Calculated properties

- Co3RuAg6Cu6 [Pm]: HSE06 hybrid DFT (remark: doubtful: it includes the strain energy of another functional's geometry) formation energy referenced to the R-3m phases of Co2Ag3Cu3 and Ru2Ag3Cu3 -11.51 meV per atom